Computed values

monazite-type BiPO4 by r²SCAN -> ΔE(VB1–VB2) 0.11 eV
YNa2KBr6 [No. 146] by r²SCAN+rVV10 -> conduction-band effective mass parallel to the ab plane 10 m_e, c-axis electron effective mass 11 m_e
AgPtLa6 [No. 139] by r²SCAN -> product of resistivity and electron mean free path along the least favourable axis 69.3 ×10⁻¹⁶ Ω m²
UTi2O6 [C2/m] by r²SCAN+U -> DOS effective mass m_d* of the conduction band 4.4 m_e, N_C (300 K) 2.3e+20 cm^-3, energy difference from the first conduction band to the next with the same spin 0.01 eV, exchange splitting between the conduction band minima of the two spin channels 0.04 eV, effective mass of a hole (m*_h) 12 m_e, valence-band density-of-states effective mass 7.9 m_e
VLi4Cl6F [No. 160] by HSE -> calculated minimum direct band gap 3.11 eV
CaAg2InS4 [I-42m] by r²SCAN -> reflectivity at 450 nm 26 %, reflectivity at 550 nm 19 %, reflectivity at 633 nm 16 %, reflectivity at 650 nm 16 %
ZnMgBaSi2 [No. 119] by r²SCAN -> volume 22.1 A^3/atom
BaMg8Ag4 [I4/mmm] by r²SCAN -> volume 22.1 A^3/atom